Computed values

| compound | space group | method | remark | mixing energy relative to BiB₃O₆ and BiAl₃O₆ in the C2 structure [meV per atom] |
|---|---|---|---|---|
| BiAlB₂O₆ | No. 5 | SevenNet-0 (machine-learned potential) | doubtful: the cell and its end members may not have kept one structure | -43.09 |